Within vdW-DF3-opt2, SrCa2Au (space group P4mm) is found to have a DOS within ~0.2 eV of E_F of 0.922 states/eV per atom and a Fermi velocity averaged over the Fermi surface of 3.403 10⁵ m/s.
Within HISS, a (001)-oriented slab of MoCo₂ (thickness ≈ 8 Å, indexed as {0001} in the underlying hexagonal cell) is found to have a DOS within ~0.2 eV of E_F of 0.424 states/eV per atom, a spin polarisation in the vicinity of the Fermi level of -4.22 % and a maximum atom-resolved spin moment of 1.913 μB.